Calculated properties

r2SCAN on HSE06 geometries gives Ta$_\text{Zr}$–O$_\text{i}$ in monoclinic zirconium oxide (charge 0, spin 1/2, about C1 symmetry, nucleus: O with 1 O at 2.03 Å and 3 Zr at 2.10 to 2.21 Å, 2.03 Å from the atom with the most spin) (remark: this charge is never the stable one) an eQV_zz/h at the ¹⁷O nucleus of -4.20 MHz and a Voronoi spin population of the atom of 0.398 electrons. DD-PBE0 on HSE06 geometries gives C$_\text{O}$–Ti$_\text{Hf}$ in m-hafnium dioxide (charge +1, spin 1/2, on the O site with 3 Hf at a mean 2.08 Å, about C1 symmetry, nucleus: O with 2 Hf at 2.01 to 2.02 Å and 1 Ti at 2.23 Å, 2.59 Å from the atom with the most spin) (remark: this charge is never the stable one; the sign means little, as η is near 1) an eQV_zz/h at the ¹⁷O nucleus of 0.68 MHz. r2SCAN on HSE06 geometries gives the point defect Ag$_\text{In}$ in c-indium sesquioxide (charge -1, spin 1/2, on the In site with 6 O at a mean 2.19 Å, about C2 symmetry, nucleus: O with 1 Ag at 2.12 Å and 3 In at 2.15 to 2.20 Å, 2.12 Å from the atom with the most spin, mean of 2 alike) (remark: the sign means little, as η is near 1) an eQV_zz/h at the ¹⁷O nucleus of -1.91 MHz. r2SCAN on HSE06 geometries gives the point defect Ir$_\text{Zn}$ in zinc(II) oxide (ZnO) (charge +1, spin 1, about Cs symmetry, nucleus: O with 3 Zn at 1.96 to 1.99 Å and 1 Ir at 2.14 Å, 2.14 Å from the atom with the most spin) an eQV_zz/h at the ¹⁷O nucleus of 2.24 MHz and a Voronoi spin population of the atom of 0.204 electrons. DD-PBE0 on HSE06 geometries predicts that Hf$_\text{Al}$–Zr$_\text{Al}$ in α-aluminium oxide (R-3c) (charge +1, spin 1/2, about C3 symmetry, nucleus: O with 3 Al at 1.84 to 1.99 Å and 1 Zr at 2.02 Å, 2.02 Å from the atom with the most spin, mean of 3 alike) (remark: the sign means little, as η is near 1) has an eQV_zz/h at the ¹⁷O nucleus of 2.52 MHz. r2SCAN on HSE06 geometries gives Al$_\text{Ti}$–F$_\text{O}$ in antiferrodistortive strontium titanium oxide (charge +1, spin 1/2, on the O site with 4 Sr and 2 Ti at a mean 2.49 Å, about C1 symmetry, nucleus: O with 2 Ti at 1.94 to 1.99 Å and 3 Sr at 2.62 to 2.83 Å, 2.83 Å from the atom with the most spin) (remark: some of the distortion may be the host's own) an eQV_zz/h at the ¹⁷O nucleus of -1.17 MHz and a Voronoi spin population of the atom of 0.043 electrons. r2SCAN on HSE06 geometries predicts that S$_\text{O}$–O$_\text{i}$ in alpha-quartz silicon dioxide (charge -1, spin 1/2, about C1 symmetry, nucleus: O with 2 Si at 1.57 to 1.71 Å, 2.72 Å from the atom with the most spin) (remark: this charge is never the stable one) has an eQV_zz/h at the ¹⁷O nucleus of -5.11 MHz and a Voronoi spin population of the atom of 0.017 electrons. r2SCAN on HSE06 geometries predicts that Al on Ga's site next to Fe on Ga's site in beta-Ga2O3 (C2/m) (charge +1, spin 2, on the Ga site with 6 O at a mean 2.00 Å and the Ga site with 6 O at a mean 2.00 Å, about C1 symmetry, nucleus: O with 1 Fe at 1.86 Å, 1 Ga at 1.90 Å and 1 Al at 1.99 Å, 1.86 Å from the atom with the most spin) (remark: the ground state is unsure; the sign means little, as η is near 1) has an eQV_zz/h at the ¹⁷O nucleus of 5.11 MHz. HSE06 hybrid DFT gives Rh on Sn's site in rutile SnO2 (P42/mnm) (charge +1, spin 1, about D2h symmetry, nucleus: O with 1 Rh at 1.95 Å and 2 Sn at 2.14 Å, 1.95 Å from the atom with the most spin, mean of 2 alike) (remark: the sign means little, as η is near 1) an eQV_zz/h at the ¹⁷O nucleus of 5.97 MHz and a η$_Q$ of 0.90. r2SCAN on HSE06 geometries gives Si$_\text{Hf}$–Si$_\text{Hf}$ in ordered Hf$_{0.5}$Zr$_{0.5}$O$_2$ (Pc) (polar orthorhombic phase, Hf and Zr in alternate (001) planes, charge -1, spin 1/2, about C1 symmetry, nucleus: O with 2 Zr at 2.09 to 2.31 Å and 2 Hf at 2.18 to 2.27 Å, 3.91 Å from the atom with the most spin) (remark: this charge is never the stable one) an eQV_zz/h at the ¹⁷O nucleus of -1.19 MHz and a Voronoi spin population of the atom of 0.021 electrons. HSE06 hybrid DFT gives La$_\text{Hf}$–V$_\text{O}$ in hafnium orthosilicate (HfSiO$_4$) (I4$_1$/amd) (charge 0, spin 1/2, about Cs symmetry, nucleus: O with 1 Si at 1.64 Å and 2 Hf at 2.11 to 2.32 Å, 3.29 Å from the atom with the most spin, mean of 2 alike) (remark: this charge is never the stable one; the sign means little, as η is near 1) an eQV_zz/h at the ¹⁷O nucleus of -3.03 MHz and a η$_Q$ of 0.95. HSE06 hybrid DFT gives Hf on Y's site next to interstitial H in cubic Y2O3 (Ia-3) (charge -1, spin 1/2, on the Y site with 6 O at a mean 2.28 Å, about C1 symmetry, nucleus: O with 4 Y at 2.21 to 2.30 Å, 2.25 Å from the atom with the most spin) (remark: the sign means little, as η is near 1) an eQV_zz/h at the ¹⁷O nucleus of -0.89 MHz and a η$_Q$ of 0.97. r2SCAN on HSE06 geometries gives Sc$_\text{Mg}$–V$_\text{Mg}$ in magnesia (MgO) (charge +1, spin 1, about C2v symmetry, nucleus: O with 6 Mg at 2.06 to 2.13 Å, 2.94 Å from the atom with the most spin, mean of 2 alike) (remark: HSE06, which gave the structure, may spread the hole too far) an eQV_zz/h at the ¹⁷O nucleus of -0.60 MHz and a Voronoi spin population of the atom of 0.032 electrons. r2SCAN on HSE06 geometries predicts that the point defect Y$_\text{Ti}$ in anatase titania (I4$_1$/amd) (charge 0, spin 1/2, about C2v symmetry, nucleus: O with 3 Ti at 1.91 to 2.00 Å, 2.67 Å from the atom with the most spin, mean of 4 alike) (remark: a lower, rearranged state exists; the sign means little, as η is near 1) has an eQV_zz/h at the ¹⁷O nucleus of 1.06 MHz. r2SCAN on HSE06 geometries predicts that the point defect Os$_\text{Ge}$ in rutile germanium oxide (P4$_2$/mnm) (charge 0, spin 1, about D2h symmetry, nucleus: O with 2 Ge at 1.88 Å and 1 Os at 1.95 Å, 1.95 Å from the atom with the most spin, mean of 2 alike) has an eQV_zz/h at the ¹⁷O nucleus of 7.06 MHz and a Voronoi spin population of the atom of 0.102 electrons. r2SCAN on HSE06 geometries predicts that N$_\text{O}$–N$_\text{O}$ in sinoite (disilicon dinitride oxide) (charge +1, spin 1/2, about Cs symmetry, nucleus: O with 2 Si at 1.62 Å, 4.01 Å from the atom with the most spin) has an eQV_zz/h at the ¹⁷O nucleus of -4.97 MHz and a Voronoi spin population of the atom of 0.004 electrons.